{"formula": "cubic Sc2O3", "sg": "Ia-3", "case": "interstitial H next to interstitial H, charge 0, C1 symmetry, local vibrational mode: the highest of 4, mainly a stretch of H-H", "xc": "RPBE at r²SCAN's lattice", "remark": "the structure may be metastable in r2SCAN", "harmonic frequency ω [cm⁻¹]": 4219}
{"formula": "bare Ru(0001)", "case": "band of the antisymmetric deformation of CH3 bonded to O (2 modes per cell) at the reacting site before the step OMe* → O* + CH3* (earlier: OMe is adsorbed alone), 1.0 nm² cell", "xc": "rev-vdW-DF2", "remark": "such values missed their lab check in r2SCAN+rVV10", "intensity-weighted band center in the harmonic approximation [cm⁻¹]": 1420}
{"formula": "clean GaN(10-10) slab", "case": "band of the umbrella of CH3 bonded to N (the lower in wavenumber of 2 such; one mode per cell) at the reacting site after the step SiMe3(NMe2) → SiMe3* + NMe2*, 1.0 nm² supercell", "xc": "GGA-PBEsol", "remark": "the product may have lower forms", "harmonic frequency ω [cm⁻¹]": 1341}
{"formula": "zinc-blende CdTe", "case": "vacancy–fluorine complex (VCd–FTe), charge +1, Cs symmetry, local vibrational mode: the 2nd highest of 2 found about its light atoms", "xc": "PBEsol at r²SCAN's lattice", "remark": "the structure may be metastable in r2SCAN", "vibrational wavenumber in the harmonic approximation using a cell with 64 sites and a single k point [cm⁻¹]": 194}
{"formula": "bare Ir(111)", "case": "band of the symmetric Si-C stretch of CH3 bonded to Si (one mode per cell) at the reacting site after the step SiHMe3 → SiMe3* + H*, 1.0 nm² cell", "xc": "rev-vdW-DF2", "remark": "such values missed their lab check in r2SCAN+rVV10; the product may have lower forms", "harmonic frequency ω [cm⁻¹]": 599}
{"formula": "α-cristobalite SiO2(101) slab bearing 4.9 single silanols (≡Si-OH) per square nanometer of surface", "case": "band of the Si-O stretch of OH bonded to Si (mixed with the bend of OH bonded to Si; motion of the slab's own bonds; 6 modes per cell) at the reacting site before the step O-H* + SiMe3(NC4H8) → O-SiMe2(NC4H8)* + CH4, 1.6 nm² supercell", "xc": "rev-vdW-DF2", "remark": "such values missed their lab check in r2SCAN+rVV10", "intensity-weighted band center in the harmonic approximation [cm⁻¹]": 895}
{"formula": "otherwise H-covered Si(001)-2×1", "case": "band of the rock of SiH3 bonded to Si (mixed with the motion of the slab's own bonds; Si-Cl stretch of Cl bonded to Si; 2 modes per cell) at the reacting site after the step SiH3Cl(g) → SiH3* + Cl* (at the two atoms of one dimer (bare Si and bare Si)), 2.4 nm² cell", "xc": "GGA-PBEsol", "remark": "the product may have lower forms", "intensity-weighted band center in the harmonic approximation [cm⁻¹]": 504}
{"formula": "cubic O3Y2", "case": "silicon–nitrogen complex (SiY–NO), charge +2, C1 symmetry, local vibrational mode: the highest of 5, shared by the defect's Si and N", "xc": "RPBE at r²SCAN's lattice", "remark": "its lab check passed, but had no case like this", "harmonic frequency ω [cm⁻¹]": 845}